First-principles data

formula & symmetry & method & remark & directionally averaged hole effective mass (harmonic mean) [m_0] \\
\hline
Al$_{5}$P$_{2}$Sb$_{3}$ & #44 & mTASK & - & 0.324 \\
KRbCs$_{2}$Cl$_{4}$ & #10 & optPBE-vdW & doubtful & 2.030 \\